HfVN2 (P4/mmm)
functional: DFT (PBEsol)
volume: 10.1 Å³/atom

InGaAlAs3 (Cm), uniaxial strain ε = +1% along [001]
functional: DFT (PBEsol)
volume: 24.5 Å³/atom

MoCoSi4 (R-3m)
functional: DFT (PBE)
volume: 14.3 Å³/atom

NbZrN2 (P3m1)
functional: vdW-DF
volume: 14.8 Å³/atom